DFT results

Task: estimate the r2SCAN result for an H atom (of a hydroxyl; nearest O at 0.972 and 2.23 Å; its O has Zn at 1.99 Å (which has 4 O), Zn at 2.00 Å (4 O), In at 2.32 Å (4 O)) at interstitial H (charge -1; as a hydroxyl; nearest metals Zn at 2.3 Å, Zn at 2.5 Å, Zn at 2.6 Å, In at 2.7 Å and Ga at 3.3 Å) in amorphous InGaZnO₄ (a-InGaZnO₄) (remark: such values missed their lab check, which had only other elements; a learned potential made the glass; it may ionize in a larger cell; metals trap two of the electrons, and in HSE06 such forms are almost never as stable as charge +1).
Answer: ²H quadrupolar coupling constant (C_Q) 0.284 MHz and ηQ 0.03